Calculations on orthorhombic Na2MgInF7 in Pnma with r²SCAN yield a B/G of 1.57, a longitudinal elastic wave velocity (v_l) of 5.28 km/s, a S-wave velocity V_S of 3.10 km/s, an average elastic wave velocity v_m of 3.43 km/s, a Debye temperature of 439 K and a lower limit of lattice thermal conductivity of 1.2 W/mK. With r²SCAN, we obtain for monoclinic Ca3Mg2Zn2 in C2/m (remark: metallic, and in good metals electrons carry most of the heat) a B/G of 2.19, a longitudinal elastic wave velocity (v_l) of 4.43 km/s, a S-wave velocity V_S of 2.36 km/s, an average elastic wave velocity v_m of 2.64 km/s, a Debye temperature of 262 K and a lower limit of lattice thermal conductivity of 0.57 W/mK. Calculations on monoclinic BaInF5 in C2/c with r²SCAN yield a B/G of 3.49, a longitudinal elastic wave velocity (v_l) of 4.36 km/s, a S-wave velocity V_S of 1.98 km/s, an average elastic wave velocity v_m of 2.24 km/s, a Debye temperature of 246 K and a lower limit of lattice thermal conductivity of 0.63 W/mK. With r²SCAN, we obtain for cubic Rb2NaRhF6 in Fm-3m a B/G of 1.77, a longitudinal elastic wave velocity (v_l) of 4.38 km/s, a S-wave velocity V_S of 2.49 km/s, an average elastic wave velocity v_m of 2.76 km/s, a Debye temperature of 332 K and a lower limit of lattice thermal conductivity of 0.85 W/mK. With r²SCAN, we obtain for tetragonal LaIr2GaSn in P4/nmm (remark: metallic, and in good metals electrons carry most of the heat) a B/G of 4.70, a longitudinal elastic wave velocity (v_l) of 3.94 km/s, a S-wave velocity V_S of 1.60 km/s, an average elastic wave velocity v_m of 1.81 km/s, a Debye temperature of 197 K and a lower limit of lattice thermal conductivity of 0.53 W/mK. Calculations on monoclinic MnNi4Sb in C2/m with r²SCAN (remark: metallic, and in good metals electrons carry most of the heat) yield a B/G of 2.49, a longitudinal elastic wave velocity (v_l) of 5.30 km/s, a S-wave velocity V_S of 2.71 km/s, an average elastic wave velocity v_m of 3.04 km/s, a Debye temperature of 390 K and a lower limit of lattice thermal conductivity of 1.1 W/mK. With r²SCAN, we obtain for triclinic ordered Ba0.5Ca0.5O2 in P-1 a B/G of 2.21, a longitudinal elastic wave velocity (v_l) of 5.44 km/s, a S-wave velocity V_S of 2.89 km/s, an average elastic wave velocity v_m of 3.23 km/s, a Debye temperature of 389 K and a lower limit of lattice thermal conductivity of 1.0 W/mK. Calculations on cubic Nd6Mg23C in Fm-3m with r²SCAN (remark: metallic, and in good metals electrons carry most of the heat) yield a B/G of 1.64, a longitudinal elastic wave velocity (v_l) of 4.91 km/s, a S-wave velocity V_S of 2.85 km/s, an average elastic wave velocity v_m of 3.16 km/s, a Debye temperature of 323 K and a lower limit of lattice thermal conductivity of 0.69 W/mK. With r²SCAN, we obtain for monoclinic NbRu2P12 in C2/c (remark: metallic, and in good metals electrons carry most of the heat) a B/G of 1.35, a longitudinal elastic wave velocity (v_l) of 7.79 km/s, a S-wave velocity V_S of 4.76 km/s, an average elastic wave velocity v_m of 5.25 km/s, a Debye temperature of 626 K and a lower limit of lattice thermal conductivity of 1.5 W/mK. Calculations on tetragonal Ca4BiAs2 in I-42d with r2SCAN+rVV10 (remark: metallic, and in good metals electrons carry most of the heat) yield a B/G of 2.47, a longitudinal elastic wave velocity (v_l) of 3.91 km/s, a S-wave velocity V_S of 2.01 km/s, an average elastic wave velocity v_m of 2.25 km/s, a Debye temperature of 223 K and a lower limit of lattice thermal conductivity of 0.49 W/mK. Calculations on tetragonal cadmium diphosphide with r²SCAN yield a B/G of 2.07, a longitudinal elastic wave velocity (v_l) of 4.98 km/s, a S-wave velocity V_S of 2.70 km/s, an average elastic wave velocity v_m of 3.01 km/s, a Debye temperature of 313 K and a lower limit of lattice thermal conductivity of 0.71 W/mK. Calculations on monoclinic Li4CrSbO6 in C2 with r2SCAN+U yield a B/G of 1.54, a longitudinal elastic wave velocity (v_l) of 6.76 km/s, a S-wave velocity V_S of 3.99 km/s, an average elastic wave velocity v_m of 4.42 km/s, a Debye temperature of 629 K and a lower limit of lattice thermal conductivity of 1.9 W/mK.